Computed values

Crystal, Space group, Case, Method, Remark, Result
Ni6Ge2Si, "P-62m, No. 189", -, optPBE-vdW, -, density of electronic states g(E) within roughly 0.2 eV on either side of the Fermi level 0.311 states/eV per atom
Mg5Zn(11-20) surface, "P-6m2, No. 187", film 4.7 angstroms in thickness, HSE06, doubtful, density of electronic states g(E) within roughly 0.2 eV on either side of the Fermi level 0.503 states/eV per atom
SrMgLaIn, P4mm, "(110) surface, 13.9 Å film", rVV10, -, density of electronic states g(E) within roughly 0.2 eV on either side of the Fermi level 0.988 states/eV per atom
SrCo2Ga2, "I4/mmm, No. 139", -, mBEEF, -, density of electronic states g(E) within roughly 0.2 eV on either side of the Fermi level 0.383 states/eV per atom
L12 Fe3Ni(111) surface, -, film 6.0 angstroms in thickness, WC, -, density of electronic states g(E) within roughly 0.2 eV on either side of the Fermi level 1.213 states/eV per atom; spin polarisation near the Fermi level -46.89 %; largest on-site spin moment 2.604 μ_B
Rh3In4(0001) surface, "R-3m, No. 166", film 14.5 angstroms in thickness, PBEsol, -, density of electronic states g(E) within roughly 0.2 eV on either side of the Fermi level 0.485 states/eV per atom
SrRh2(10-10) surface, "P63/mmc, No. 194", film 4.7 angstroms in thickness, r²SCAN, -, density of electronic states g(E) within roughly 0.2 eV on either side of the Fermi level 1.080 states/eV per atom
BaPb3(0001) surface, "R-3m, No. 166", film 22.9 angstroms in thickness, PBEsol, -, density of electronic states g(E) within roughly 0.2 eV on either side of the Fermi level 0.514 states/eV per atom
Mn2ZnO6, P-31m, -, PBEsol, -, density of electronic states g(E) within roughly 0.2 eV on either side of the Fermi level 0.394 states/eV per atom; spin polarisation near the Fermi level 100 %; GH 72.12 GPa; aggregate Young's modulus Y (VRH) 188.5 GPa; single-crystal elastic constant C11 326.5 GPa; single-crystal elastic constant C12 143.2 GPa
Hf2Au3(110) surface, "I4/mmm, No. 139", film 7.3 angstroms in thickness, HISS, -, density of electronic states g(E) within roughly 0.2 eV on either side of the Fermi level 0.524 states/eV per atom
MgLaGa2Al, I-4m2, "(100) surface, 8.6 Å film", HSE06, -, density of electronic states g(E) within roughly 0.2 eV on either side of the Fermi level 0.459 states/eV per atom
Au2AgZn(110) surface, "P4/mmm, No. 123", film 4.2 angstroms in thickness, r²SCAN, doubtful, density of electronic states g(E) within roughly 0.2 eV on either side of the Fermi level 0.203 states/eV per atom